Simulation summary

[DFT-PBEsol] Si(100)-(2×1), with one OH and one H on each dimer, and every OH on the same side of the row, band of the Hf-Cl stretch of Cl bonded to Hf (3 modes per cell) at the reacting site before the step O-H* + O-HfCl3* → (O)2HfCl2* + HCl (earlier: HfCl4 binds at O-H and loses Cl as HCl), 1.2 nm² cell (remark: not checked against measurements; rough, from few k-points): per-cell infrared absorption intensity summed over x and y in the surface plane = 390 km/mol
[DFT-PBEsol] α-cristobalite SiO2(101) surface with 4.9 single silanol groups per nm², band of the bend of OH bonded to Hf and Si (mixed with the Si-O stretch of OH bonded to Si; one mode per cell) at the reacting site before the step O-Hf(OMe)3* → O-HfH(OMe)2* + H2C=O (earlier: Hf(OMe)4 monomer binds at O-H and loses OMe as MeOH), cell area 1.6 nm² (remark: not checked against measurements; rough, from few k-points): per-cell infrared absorption intensity summed over x and y in the surface plane = 140 km/mol